## Sr3Li4Ge2N6 in C2/m, monoclinic
r²SCAN results
theoretical energy gap: 2.71 eV